| Formula | Symmetry | System | Functional | Result | experiment |
|---|---|---|---|---|---|
| Ni6SiS2 | I4mm | - | PET-OMat-S (machine-learned potential) | VRH shear modulus G 61.24 GPa; Hill Young's modulus E_H 161.7 GPa; single-crystal elastic constant C11 209.1 GPa; single-crystal elastic constant C12 119.8 GPa; single-crystal elastic constant C13 113.2 GPa; single-crystal elastic constant C33 235.9 GPa | - |
| Li2Se | Fm-3m | - | PW91 | VRH shear modulus G 23.94 GPa; Hill Young's modulus E_H 56.12 GPa; single-crystal elastic constant C11 60.29 GPa; single-crystal elastic constant C12 12.63 GPa; single-crystal elastic constant C44 24.01 GPa | - |
| W3VS8 | No. 25 | - | GFN1-xTB (tight binding) | electronic density of states near the Fermi level (within about 0.4 eV) 0.386 states/eV per atom; VRH shear modulus G 29.17 GPa; Hill Young's modulus E_H 74.49 GPa | - |
| LiCl | No. 186 | - | PBE0 | calculated E_g (direct) 8.030 eV | LiCl (rock salt, Fm-3m): band gap = 9.4 eV (mostly low-temperature values) |
| ordered Ga0.5Al0.5N | No. 156 | -0.75% uniaxial strain parallel to [11-20] | DFT (LDA) | static dielectric constant ε_0 9 | - |
| PbSi | No. 225 | - | RPBE | electronic density of states near the Fermi level (within about 0.2 eV) 0.582 states/eV per atom; mean Fermi speed 13.40 10⁵ m/s | - |
| Ta2Nb3C5 | P-6m2 | - | DFT-r2SCAN | electronic density of states near the Fermi level (within about 0.2 eV) 0.751 states/eV per atom | - |
| WMoN | No. 109 | +2% uniaxial strain parallel to [110] | DFT-PBEsol | mean atomic volume 12 A^3/atom | - |